Calculated properties

According to ωB97M-V/SMD//B3LYP-D4 with no outer waters, the [CrO3Cl]⁻ anion in water (singlet with a tetrahedral ligand arrangement) has a Wiberg bond order from Cr to Cl of 0.63 and a Wiberg bond order from Cr to oxo of 1.60.